| Formula | Symmetry | System | Functional | Remark | σ$_{ideal}$ in hydrostatic tension (true stress, first peak) [GPa] | Mean linear engineering strain corresponding to the ideal strength [%] |
|---|---|---|---|---|---|---|
| TaAl$_{3}$ intermetallic | I4/mmm, tetragonal | D0₂₂ lattice under isotropic (hydrostatic) tension | PBEsol | not checked against measurements | 23.6 | 16 |
| nickel silicide NiSi | Pnma, orthorhombic | MnP-type, axes b < a < c, loaded in hydrostatic tension | PBEsol | not checked against measurements; not well converged with the k-mesh, so an early peak may not be real; in r2SCAN an instability sets in before the peak | 26.2 | 10 |